DFT results

Within r²SCAN, monoclinic Ag5TeSe6 (space group No. 12) is found to have an electronic density of states N(E_F) with SO coupling of 0.52 per eV per atom. Within r²SCAN, monoclinic Ca2GdSbO6 (space group No. 7) is found to have a mean local plus induced spin moment per Gd atom of 7 Bohr magnetons.